Within r²SCAN+rVV10, cubic BaSe(100) on top of rhombohedral RbLaSe2(10-14) is found to have a work of separation (WoS) of 0.835 J/m², a minimum distance across the interface d_min of 3.11 Å and an interface dipole barrier of -0.344 eV.

cubic ZnS(110) on top of tetragonal Bi2O2Se(103) was studied in r²SCAN+rVV10, where its work of separation (WoS) equals 0.611 J/m², its minimum distance across the interface d_min equals 1.97 Å and its interface dipole barrier equals 0.744 eV.

Within r²SCAN+rVV10, trigonal SrZn2P2(0001) on top of emplectite BiCuS2(100) is found to have a work of separation (WoS) of 0.828 J/m², a minimum distance across the interface d_min of 2.31 Å and an interface dipole barrier of 0.177 eV.

rhombohedral CdCl2(0001) on top of orthorhombic Ta3N5(001) was studied in r²SCAN+rVV10, where its work of separation (WoS) equals 0.336 J/m², its minimum distance across the interface d_min equals 2.89 Å and its interface dipole barrier equals -0.640 eV.